Simulation summary

Ce₆PaS₁₂ (R3̄) was studied in r2SCAN+rVV10, where its Fermi-level DOS projected onto Ce 5d orbitals (per eV per Ce atom) equals 0.015, its Fermi-level DOS projected onto Ce 4f orbitals (per eV per Ce atom) equals 3.26, its Fermi-level DOS projected onto Pa 6d orbitals (per eV per Pa atom) equals 0.055, its Fermi-level DOS projected onto Pa 5f orbitals (per eV per Pa atom) equals 0.15 and its Fermi-level DOS projected onto S 3p orbitals (per eV per S atom) equals 0.016.

Within DFT-r2SCAN, SrRh (Pnma) is found to have a resistivity × MFP, worst axis of 120 ×10⁻¹⁶ Ω m².